Calculations on the dissociative attachment of a free electron to WH2F3 (gas phase, products WHF3⁻ and H) with r2SCAN-D4//ωB97X-D3(BJ) (remark: not checked against measurements; a ground state's spin is unsure) yield a thermodynamic energy threshold E_thr at 0 K of 0.98 eV.

With r2SCAN+rVV10//rev-vdW-DF2, we obtain for CH3C(O)2CHC(CH3)O(a) → CH3C(CH)O(a) + CH3C(O)O(a) on the iridium (211) surface (remark: the same calculation in rev-vdW-DF2 missed its lab check) an E_TS − E_IS, with the adsorbed reactant as initial state of 0.28 eV.

Calculations on ZrO2 in the tetragonal P42/nmc structure with Er replacing 6.25% of the cations, charge-balanced by vacancies on 1.56% of the O sites (0% biaxial strain relative to the polar phase's (111) plane, lowest-energy orientation for this phase, one Zr30Er2O63 SQS cell) with LDA (remark: not checked against measurements) yield an average high-frequency dielectric constant ε_∞ of 5.50.

With LAK, we obtain for bcc Ta (remark: not checked against measurements) a spin-summed Fermi surface area of 67.3 Å⁻², a v_F (Fermi-surface average) of 6.84 ×10⁵ m/s and a DOS at E_F of 1.17 states/(eV atom).